| compound | space group | case | theory | remark | result |
|---|---|---|---|---|---|
| ordered Cd<sub>0.875</sub>Zn<sub>0.125</sub>Se | P3m1 | - | r²SCAN | - | lattice constant a 4.294 Å; lattice constant c 28.20 Å; density 5.473 g/cm³; mean distance to the nearest neighbour 2.618 Å; shortest distance from Zn to its first shell of neighbours 2.457 Å; longest distance from Zn to its first shell of neighbours 2.571 Å |
| RuFe | Cmmm | - | PET-OMat-S (machine-learned potential) | without LO-TO splitting | highest zone-center phonon frequency 258 cm-1 |
| N<sub>3</sub>NbTi<sub>2</sub> | Immm | +2.25% biaxial strain in the (001) plane | LAK | - | density of states within about 0.2 eV of the Fermi level 0.417 states/eV per atom |
| SSeTa | - | 2D form, on the lattice of MoSSe | GGA-PBEsol | doubtful | work function 5.34 eV |
| Mg<sub>2</sub>O<sub>6</sub>SiTi | R3 | -3.6% uniaxial strain along [0001], other dimensions held | GGA-PBE | - | calculated smallest direct gap 3.532 eV |
| GeMnO<sub>6</sub>Sr<sub>2</sub> | P-3m1 | - | r2SCAN+rVV10 | not the ground state; doubtful: it includes the strain energy of another functional's geometry | formation energy -2.52 eV/atom |
| La6ZnInC2 | P4/mmm | - | GGA-PBEsol | - | formation energy -0.18 eV/atom |
| IrSi | P2<sub>1</sub>3 | - | AM05 | - | calculated band gap 0.00 eV |